LaAl2Si2 (P-3m1, trigonal) | r2SCAN | net spin moment 0.00 μ_B/atom
Ti2TaW (F-43m, cubic) | r2SCAN | net spin moment 0.51 μ_B/atom
Mg2TiTaO6 (P1) | r²SCAN+U (remark: the magnetic order is undecided) | net spin moment 0.10 μ_B/atom
Cu3MoO6 (P1, triclinic) | r²SCAN+U | net spin moment 0.00 μ_B/atom
Hf3Zr4GeO16 (P-4, tetragonal) | HSE06 | net spin moment 0.00 μ_B/atom
ScHfInN (P-6m2) | r2SCAN | net spin moment 0.00 μ_B/atom
Mo3Fe2GaN (Fd-3m, cubic) | r2SCAN | net spin moment 0.00 μ_B/atom
Sr2AlSn3 (P3m1, trigonal) | r2SCAN | net spin moment 0.00 μ_B/atom
Sr3La2Al2O7(O2)2 (I4/mmm, tetragonal) | r2SCAN | net spin moment 0.00 μ_B/atom
MgNi2Sn (Fm-3m) | r2SCAN | net spin moment 0.00 μ_B/atom
GeSe2 (germanium diselenide) (P-3m1, trigonal) | optB86b-vdW | net spin moment 0.00 μ_B/atom
LiInTe2 (lithium indium telluride) (Pna2_1, orthorhombic) | r²SCAN+rVV10 | net spin moment 0.00 μ_B/atom
Zn6Ge5SiAs12 (C2, monoclinic) | r2SCAN | net spin moment 0.00 μ_B/atom
YBi2O4Cl (P4/mmm, tetragonal) | r²SCAN+rVV10 | net spin moment 0.00 μ_B/atom
Rb4Au3Cl (Im-3m, cubic) | r2SCAN | net spin moment 0.00 μ_B/atom
TiNb2Se (P4/nmm, tetragonal) | r2SCAN | net spin moment 0.00 μ_B/atom
KAg2PS4 (I-42m) | revTPSS | net spin moment 0.00 μ_B/atom
Cs2Cd3Te4 (Ibam, orthorhombic) | r2SCAN | net spin moment 0.00 μ_B/atom
Ba2MnO4 (I4/mmm, tetragonal) | r²SCAN+U | net spin moment 0.00 μ_B/atom
Nb2MoSe (P4_2/nbc, tetragonal) | r2SCAN | net spin moment 0.00 μ_B/atom
Cs4LiSn8TeI2Cl17 (P1) | HSEsol | net spin moment 0.00 μ_B/atom
ordered ZnI2.5Cl0.5 (Pmma, orthorhombic) | r²SCANh | net spin moment 0.00 μ_B/atom
Be2ZnPo3 (Fdd2, orthorhombic) | r2SCAN | net spin moment 0.00 μ_B/atom
Ba2ZrTeO6 (Fm-3m, cubic) | r2SCAN | net spin moment 0.00 μ_B/atom
WMo2O6 (P4_2nm, tetragonal) | r²SCAN+U | net spin moment 0.67 μ_B/atom
Cu3Hg (P6_3/mmc, hexagonal) | r2SCAN | net spin moment 0.00 μ_B/atom
ZnAl2SiN4 (Pmn2_1, orthorhombic) | r2SCAN | net spin moment 0.00 μ_B/atom
cubic cadmium selenide (F-43m, cubic) | r2SCAN | net spin moment 0.00 μ_B/atom
Pb2CoMnO6 (R3, rhombohedral) | r²SCAN+U | net spin moment 0.60 μ_B/atom
CsSr2As (R-3m, rhombohedral) | optB86b-vdW | net spin moment 0.00 μ_B/atom
Pr2Cu2O5 (Pbam, orthorhombic) | r²SCAN+U (remark: 4f moments left out) | net spin moment 0.00 μ_B/atom
Sr8Ga2O (C2/m) | r²SCAN+rVV10 (remark: the magnetic order is undecided) | net spin moment 0.01 μ_B/atom